Simulation summary

compound	symmetry	method	maximum thickness-extensional electromechanical coupling k_t² [%]	largest d<sub>33</sub> over all crystal orientations [pC/N]	piezoelectric coefficient e<sub>33</sub> along the direction of its maximum [C/m²]	maximum effective transverse piezoelectric coefficient e<sub>31</sub>,f [C/m²]	largest g<sub>33</sub> over all crystal orientations [mV m/N]	maximum energy harvesting figure of merit e<sub>31</sub>,f²/ε [GPa]
KIO3	R3c	DFT-r2SCAN	47.1	73.6	1.36	0.58	436.2	2.2